First-principles data

When gaseous Mn(OAc) (name: (acetato)manganese) is calculated with G0W0@ωB97X-D3(BJ)//ωB97X-D3(BJ) (remark: not checked against measurements), the binding energy of occupied level 19 counted down from the HOMO, degenerate levels counted once is 33.2 eV.
When gaseous CoCp(CO)2 (name: dicarbonyl(cyclopentadienyl)cobalt) is calculated with G0W0@ωB97X-D3(BJ)//ωB97X-D3(BJ) (remark: not checked against measurements), the binding energy of occupied level 19 counted down from the HOMO, degenerate levels counted once is 27.5 eV and the binding energy of occupied level 20 counted down from the HOMO, degenerate levels counted once is 34.4 eV.
We ran G0W0@ωB97X-D3(BJ)//ωB97X-D3(BJ) on gaseous FeCpEt(CO) (name: carbonyl(cyclopentadienyl)(ethyl)iron) (remark: not checked against measurements; a ground state's spin is unsure) and found that its binding energy of occupied level 19 counted down from the HOMO, degenerate levels counted once is 18.3 eV, its binding energy of occupied level 20 counted down from the HOMO, degenerate levels counted once is 19.8 eV, its binding energy of occupied level 21 counted down from the HOMO, degenerate levels counted once is 22.7 eV, its binding energy of occupied level 22 counted down from the HOMO, degenerate levels counted once is 24.2 eV, its binding energy of occupied level 23 counted down from the HOMO, degenerate levels counted once is 27.2 eV and its binding energy of occupied level 24 counted down from the HOMO, degenerate levels counted once is 33.9 eV.
We ran G0W0@ωB97X-D3(BJ)//ωB97X-D3(BJ) on gaseous Hf(NH2)(NMe2)3 (name: amidotris(dimethylamido)hafnium) (remark: not checked against measurements) and found that its binding energy of occupied level 19 counted down from the HOMO, degenerate levels counted once is 39.2 eV.
When gaseous IrF3Cl (name: chlorotrifluoroiridium) is calculated with G0W0@ωB97X-D3(BJ)//ωB97X-D3(BJ) (remark: not checked against measurements), the binding energy of occupied level 19 counted down from the HOMO, degenerate levels counted once is 17.8 eV, the binding energy of occupied level 20 counted down from the HOMO, degenerate levels counted once is 18.5 eV, the binding energy of occupied level 21 counted down from the HOMO, degenerate levels counted once is 18.6 eV, the binding energy of occupied level 22 counted down from the HOMO, degenerate levels counted once is 19.1 eV, the binding energy of occupied level 23 counted down from the HOMO, degenerate levels counted once is 26.4 eV and the binding energy of occupied level 24 counted down from the HOMO, degenerate levels counted once is 36.4 eV.
We ran G0W0@ωB97X-D3(BJ)//ωB97X-D3(BJ) on gaseous Mn(MeCp)(CO)2 (name: dicarbonyl(methylcyclopentadienyl)manganese) (remark: not checked against measurements; a ground state's spin is unsure) and found that its binding energy of occupied level 19 counted down from the HOMO, degenerate levels counted once is 17.0 eV, its binding energy of occupied level 20 counted down from the HOMO, degenerate levels counted once is 17.9 eV, its binding energy of occupied level 21 counted down from the HOMO, degenerate levels counted once is 18.3 eV, its binding energy of occupied level 22 counted down from the HOMO, degenerate levels counted once is 18.5 eV, its binding energy of occupied level 23 counted down from the HOMO, degenerate levels counted once is 21.6 eV and its binding energy of occupied level 24 counted down from the HOMO, degenerate levels counted once is 22.7 eV.
We ran G0W0@ωB97X-D3(BJ)//ωB97X-D3(BJ) on gaseous AlMe(dmae) (name: (2-dimethylaminoethoxo)(methyl)aluminium) (remark: not checked against measurements) and found that its binding energy of occupied level 19 counted down from the HOMO, degenerate levels counted once is 19.8 eV, its binding energy of occupied level 20 counted down from the HOMO, degenerate levels counted once is 21.2 eV, its binding energy of occupied level 21 counted down from the HOMO, degenerate levels counted once is 21.6 eV, its binding energy of occupied level 22 counted down from the HOMO, degenerate levels counted once is 23.9 eV, its binding energy of occupied level 23 counted down from the HOMO, degenerate levels counted once is 24.2 eV and its binding energy of occupied level 24 counted down from the HOMO, degenerate levels counted once is 29.3 eV.
We ran G0W0@ωB97X-D3(BJ)//ωB97X-D3(BJ) on gaseous Co(acac)(C2H4) (name: (acetylacetonato)(ethylene)cobalt) (remark: not checked against measurements) and found that its binding energy of occupied level 19 counted down from the HOMO, degenerate levels counted once is 12.8 eV, its binding energy of occupied level 20 counted down from the HOMO, degenerate levels counted once is 12.9 eV, its binding energy of occupied level 21 counted down from the HOMO, degenerate levels counted once is 12.9 eV, its binding energy of occupied level 22 counted down from the HOMO, degenerate levels counted once is 12.9 eV, its binding energy of occupied level 23 counted down from the HOMO, degenerate levels counted once is 13.5 eV and its binding energy of occupied level 24 counted down from the HOMO, degenerate levels counted once is 13.7 eV.